{"formula": "triclinic AuTeH", "sg": "P-1", "case": "neutral vacancy on the Te sublattice (VTe), 36-atom supercell, elemental reference states", "xc": "PET-MAD-S 1.6 (machine-learned potential)", "remark": "doubtful: it includes the strain energy of another functional's geometry", "defect formation enthalpy ΔHf [eV]": 1.85}
{"formula": "tetragonal La2Co3PtAs4", "sg": "P-4m2", "case": "neutral Co-on-As antisite defect (CoAs) (site 2 of 3), 30-atom supercell, elemental reference states", "xc": "DFT-r2SCAN", "remark": "doubtful: it includes the strain energy of another functional's geometry", "defect formation enthalpy ΔHf [eV]": 1.70}
{"formula": "tetragonal Mg5LaY2", "sg": "I4/mmm", "case": "neutral La-on-Y antisite defect (LaY), 40-atom supercell, elemental reference states", "xc": "DFT-r2SCAN", "defect formation enthalpy ΔHf [eV]": 0.12}
{"formula": "monoclinic Sc8C5", "sg": "C2/m", "case": "neutral vacancy on the C sublattice (VC) (site 1 of 3), in the scandium-rich limit, using a cell of 26 atoms", "xc": "DFT-r2SCAN", "defect formation enthalpy ΔHf [eV]": -0.63}
{"formula": "trigonal CdZn5O6", "sg": "P31m", "case": "neutral vacancy on the O sublattice (VO) (site 3 of 3), 36-atom supercell, elemental reference states", "xc": "DFT-r2SCAN", "defect formation enthalpy ΔHf [eV]": 3.82}
{"formula": "InGa2TeSe2", "sg": "P3m1", "case": "neutral Ga vacancy (next to 1 In and 3 Te), 48-atom cell, from the pure elements", "xc": "DFT (LDA)", "remark": "doubtful: it includes the strain energy of another functional's geometry", "defect formation enthalpy ΔHf [eV]": 2.09}
{"formula": "tetragonal LaMnGe", "sg": "P4/nmm", "case": "neutral vacancy on the Ge sublattice (VGe), 24-atom supercell, elemental reference states", "xc": "PET-OMat-S (machine-learned potential)", "defect formation enthalpy ΔHf [eV]": 3.13}
{"formula": "BaSrPBr", "sg": "R3m", "case": "neutral Sr vacancy, 28-atom cell, from the pure elements", "xc": "DFT-PBEsol", "defect formation enthalpy ΔHf [eV]": 4.67}
{"formula": "trigonal NbWSiC3", "sg": "P3m1", "case": "neutral vacancy on the W sublattice (VW), 24-atom supercell, elemental reference states", "xc": "r2SCAN-L", "remark": "doubtful: it includes the strain energy of another functional's geometry", "defect formation enthalpy ΔHf [eV]": 2.63}
{"formula": "tetragonal Ta4NiAl", "sg": "P4/mcc", "case": "neutral vacancy on the Ta sublattice (VTa), 24-atom supercell, elemental reference states", "xc": "DFT-r2SCAN", "defect formation enthalpy ΔHf [eV]": 3.76}
{"formula": "tetragonal Cd6SSe2Te3", "sg": "P-4m2", "case": "neutral Cd-on-Te antisite defect (CdTe) (site 1 of 2), 24-atom supercell, elemental reference states", "xc": "mBEEF", "remark": "doubtful: it includes the strain energy of another functional's geometry", "defect formation enthalpy ΔHf [eV]": 3.29}
{"formula": "In2Ga2N3As", "sg": "Cm", "case": "neutral In vacancy (next to 2 N), 32-atom cell, from the pure elements", "xc": "DFT-PBEsol", "defect formation enthalpy ΔHf [eV]": 0.44}
{"formula": "monoclinic PtGeS2Se", "sg": "C2/m", "case": "neutral vacancy on the S sublattice (VS) (2-fold site), 30-atom supercell, elemental reference states", "xc": "r2SCAN+rVV10+SOC", "remark": "doubtful: it includes the strain energy of another functional's geometry", "defect formation enthalpy ΔHf [eV]": 2.27}
{"formula": "MgRh4Zn2In", "sg": "P4/mmm", "case": "neutral Mg vacancy, 32-atom cell, from the pure elements", "xc": "DFT-PBEsol", "defect formation enthalpy ΔHf [eV]": 3.35}
{"formula": "trigonal Mg7In4Sn", "sg": "P-3m1", "case": "neutral vacancy on the Mg sublattice (VMg) (site 4 of 4), 48-atom supercell, elemental reference states", "xc": "PET-OMat-S (machine-learned potential)", "defect formation enthalpy ΔHf [eV]": 0.69}
{"formula": "NbCo4Pt", "sg": "F-43m", "case": "neutral Pt vacancy, 24-atom cell, from the pure elements", "xc": "vdW-DF2", "remark": "doubtful: it includes the strain energy of another functional's geometry", "defect formation enthalpy ΔHf [eV]": 1.84}
{"formula": "trigonal HfSn2Se6", "sg": "P-3m1", "case": "neutral Se-on-Sn antisite defect (SeSn), 36-atom supercell, elemental reference states", "xc": "HSE06+D3(BJ)", "remark": "doubtful: it includes the strain energy of another functional's geometry", "defect formation enthalpy ΔHf [eV]": 2.25}
{"formula": "rhombohedral Sn3PtS7Te", "sg": "R3m", "case": "neutral vacancy on the S sublattice (VS) (site 2 of 3), 24-atom supercell, elemental reference states", "xc": "DFT-HSE06", "defect formation enthalpy ΔHf [eV]": 1.40}
{"formula": "orthorhombic Nb12MoAl3", "sg": "Pmmm", "case": "neutral vacancy on the Nb sublattice (VNb) (site 1 of 5), 32-atom supercell, elemental reference states", "xc": "DFT-r2SCAN", "defect formation enthalpy ΔHf [eV]": 3.25}
{"formula": "monoclinic TaNbO5", "sg": "Cc", "case": "neutral vacancy on the O sublattice (VO) (site 5 of 5), 28-atom supercell, elemental reference states", "xc": "DFT-HSE06", "defect formation enthalpy ΔHf [eV]": 4.68}
{"formula": "Zn13Al2", "sg": "R-3m", "case": "neutral Al-on-Zn antisite (9-fold site), 30-atom cell, Zn-rich", "xc": "DFT-HSE06", "remark": "doubtful: it includes the strain energy of another functional's geometry", "defect formation enthalpy ΔHf [eV]": -0.86}
{"formula": "Zr2TiTe6", "case": "neutral Zr-on-Te antisite defect (ZrTe) (next to 2 Ti and 1 Zr) in a sheet, 27-atom supercell, elemental reference states", "xc": "DFT-HSE06", "remark": "doubtful: it includes the strain energy of another functional's geometry", "defect formation enthalpy ΔHf [eV]": 2.68}
{"formula": "Zr", "sg": "Fm-3m", "case": "neutral Zr interstitial, 27-atom cell, from the pure elements", "xc": "HISS", "remark": "doubtful: it includes the strain energy of another functional's geometry", "defect formation enthalpy ΔHf [eV]": 4.58}
{"formula": "monoclinic HfFe6Zn6", "sg": "C2/m", "case": "neutral vacancy on the Fe sublattice (VFe) (site 2 of 2), 26-atom supercell, elemental reference states", "xc": "DFT-PBEsol", "remark": "doubtful: it relaxed to a cell whose proportions differ from the given one's by over 8%", "defect formation enthalpy ΔHf [eV]": 1.49}